Computed values

rev-vdW-DF2 gives C2/C49-TiSi<sub>2</sub>(021) (Si-terminated, a < c < b) a nearest surface Si distance from adsorbate C of 1.91 Å, a nearest surface Ti distance from adsorbate C of 2.20 Å and an intramolecular C–C bond length of the adsorbed species of 1.43 Å.
rev-vdW-DF2 predicts that CH<sub>3</sub>CCHC(CH<sub>2</sub>)O adsorbed on the Ni/Si-terminated NiSi(111) surface has a nearest surface Si distance from adsorbate C of 1.90 Å, a nearest surface Si distance from adsorbate O of 1.72 Å, a nearest surface Ni distance from adsorbate C of 2.03 Å, a max. C-C bond length (adsorbate) of 1.53 Å and a r(C–O) within the adsorbate of 1.34 Å.
r²SCAN+rVV10 gives CF on clean Si(100)-p(2×2) with buckled dimers (molecular adsorption, coverage 0.85 nm⁻²) (remark: at best metastable, as a reacted form is lower in r2SCAN+rVV10) a minimum C-Si distance between adsorbate C and surface Si of 1.83 Å and a largest adsorption-induced change in C-F bond length of 0.053 Å.
rev-vdW-DF2 gives surface-bound CCHCHCHCHC on silicon-terminated Mo<sub>5</sub>Si<sub>3</sub>(110) a nearest surface Si distance from adsorbate C of 1.84 Å, a nearest surface Mo distance from adsorbate C of 2.36 Å and a max. C-C bond length (adsorbate) of 1.44 Å.
rev-vdW-DF2 gives cyclo[CCCHCHCH] adsorbed on Mo/Si-terminated tetragonal MoSi2(110) a nearest surface Si distance from adsorbate C of 1.88 Å, a nearest surface Mo distance from adsorbate C of 2.26 Å, a max. C-C bond length (adsorbate) of 1.44 Å and a r(C–H) within the adsorbate of 1.09 Å.
rev-vdW-DF2 predicts that surface-bound CHCHCHCC on silicon-terminated CoSi<sub>2</sub>(111) has a nearest surface Si distance from adsorbate C of 1.80 Å, a nearest surface Co distance from adsorbate C of 1.94 Å, a max. C-C bond length (adsorbate) of 1.46 Å and a longest intra-adsorbate C-H bond length of 1.10 Å.
rev-vdW-DF2 predicts that surface-bound CH<sub>3</sub> on silicon-terminated NbSi<sub>2</sub>(10-12) has a nearest surface Si distance from adsorbate C of 1.92 Å, a nearest surface Nb distance from adsorbate C of 2.67 Å, a nearest surface Nb distance from adsorbate H of 2.18 Å and a longest intra-adsorbate C-H bond length of 1.13 Å.
rev-vdW-DF2 gives cyclo[C(CH)CHCHCHCH] on the Si termination of PtSi(011) (axis setting b < a < c) a nearest surface Si distance from adsorbate C of 1.85 Å, a nearest surface Pt distance from adsorbate C of 2.44 Å and a max. C-C bond length (adsorbate) of 1.51 Å.